DFT results

The band of the torsion of OH bonded to Zr (one mode per cell) at the reacting site before the step Zr-O-H* + HfCl4 → Zr-O-HfCl3* + HCl (earlier: ZrCl4 binds at O-H and loses Cl as HCl, then H2O replaces the grafted group's Cl with OH, releasing HCl (three times)) on hydroxylated (101) face of α-cristobalite SiO₂ with 4.9 OH nm⁻² present as single silanols (1.6 nm² cell) was studied in DFT-PBEsol (remark: such values missed their lab check in r2SCAN+rVV10; less sure, as it couples to atoms that were held), where its harmonic wavenumber equals 412 cm-1.